When CaGaZn in Pnma, No. 62 is calculated with r²SCAN, the orbital-resolved DOS at E$_F$ for Ca 3d (eV⁻¹ per Ca atom) is 0.45, the orbital-resolved DOS at E$_F$ for Zn 3d (eV⁻¹ per Zn atom) is 0.014, the orbital-resolved DOS at E$_F$ for Ga 4s (eV⁻¹ per Ga atom) is 0.022 and the orbital-resolved DOS at E$_F$ for Ga 4p (eV⁻¹ per Ga atom) is 0.70.
We ran r²SCAN on MgNi$_2$Y$_2$ in Cmmm, No. 65 and found that its orbital-resolved DOS at E$_F$ for Y 4d (eV⁻¹ per Y atom) is 0.89 and its orbital-resolved DOS at E$_F$ for Ni 3d (eV⁻¹ per Ni atom) is 0.39.